## hexagonal ordered Hg0.5Zn0.5Se (P63mc, hexagonal)
MACE-MPA-0+D3(BJ) (machine-learned potential) results
lowest optical phonon frequency at Γ (imaginary shown as negative): 17.90 1/cm

## monoclinic copper cobalt bismuth oxide (CuCo2BiO4) (C2/m, monoclinic)
LDA results
remark: doubtful
N(E) within ~0.2 eV of E_F: 0.352 states/eV per atom

## cubic KNbO3, -1.2% strain applied along the [111] axis
LDA results
lowest optical phonon frequency at Γ (imaginary shown as negative): -107.1 1/cm

## CaNiOS (Pmmm)
PBE results
average volume per atom: 16.8 Å^3/atom

## trigonal zinc aluminum tin oxide (ZnAl2SnO6) (P-3m1, trigonal)
PBE+D3(BJ) results
average volume per atom: 11.3 Å^3/atom

## orthorhombic iron cobalt boride (FeCoB2) (Pmn21, orthorhombic), +1.5% strain applied along the [010] axis
PBEsol results
cell length a: 2.966 Å
b: 5.293 Å
c-axis length: 3.910 Å
mass density: 7.378 g/cm3
⟨d_NN⟩: 1.950 Å
minimum first-shell distance around Fe: 2.110 Å

## Zr2GeSiO8 (I-4), -2% biaxial strain in the (100) plane
HSE06@PBE results
calculated band gap: 6.00 eV

## marcasite-type RuSb2, biaxial ε_∥ = +2%, (001) plane
PET-OMat-S+D3(BJ) (machine-learned potential) results
lowest optical phonon frequency at Γ (imaginary shown as negative): 89.28 1/cm

## trigonal lithium iron gallium fluoride (LiFeGaF6) (P321, trigonal)
PBE+U results
ΔH_f: -2.90 eV per atom

## MgZn5Te6 (R3)
MACE-MPA-0 (machine-learned potential) results
K_0: 44 GPa

## Zn2NBr (P3m1)
r2SCAN+D4 results
CBM effective mass: 0.11 m0

## KBiO2 (P4mm), on the lattice of AgBiO2
PBEsol results
⟨d_NN⟩: 2.258 Å
⟨d_NN⟩ (K site, 4-fold coordination): 2.517 Å

## Tl2MgZnH6 (Fm-3m), +1.6% biaxial strain in the (110) plane
PBEsol results
remark: doubtful
hole eff. mass (directional harmonic avg.): 0.489 m0

## rhombohedral ZrSi6C7 (R3m, rhombohedral)
GFN1-xTB (tight binding) results
CBM effective mass: 4.23 m0

## orthorhombic zirconium titanium vanadium silicide (ZrTiVSi3) (Amm2, orthorhombic), +1.5% shear deformation between [001] and [010]
PBEsol results
N(E) within ~0.2 eV of E_F: 0.474 states/eV per atom
energy relative to the unstrained structure: 1.227 meV/atom
shear stress σ_s: 1.734 GPa

## rhombohedral Ti5V2C2N5 (R3m, rhombohedral), biaxial ε_∥ = +3%, (0001) plane
PBE results
lattice strain Δd/d_0 of the (0001) planes: -1.917 %